DFT (LDA) predicts that a sheet of Pt3Se4Te2 (space group P3m1) (1 layer) (remark: doubtful) has a WF of 5.02 eV.